Computed values

Calculations on Ir(111)-adsorbed Si(CH3)(OC(CF3)(CHC(CF3)(O))) with rev-vdW-DF2 yield a minimum bond length from adsorbed-species silicon to surface iridium of 2.36 Å, a minimum bond length from adsorbed-species carbon to surface iridium of 2.13 Å, a minimum bond length from adsorbed-species oxygen to surface iridium of 2.00 Å, a length of the C–Si bond in the adsorbed state of 1.86 Å, a length of the Si–O bond in the adsorbed state of 1.68 Å and a longest O-C bond length in the adsorbate of 1.41 Å.

With rev-vdW-DF2, we obtain for the surface ring cyclo[CH(SiI2)CHCHCHCH] on Si-terminated IrSi(011) (in the setting with b < a < c) (remark: some starts fell apart, so it may be short-lived) a minimum bond length from adsorbed-species silicon to surface iridium of 2.33 Å, a minimum bond length from adsorbed-species iodine to surface iridium of 3.06 Å, a minimum bond length from adsorbed-species carbon to surface silicon of 1.94 Å, a minimum bond length from adsorbed-species carbon to surface iridium of 2.35 Å, a longest I-Si bond length in the adsorbate of 2.59 Å and a length of the Si–C bond in the adsorbed state of 1.90 Å.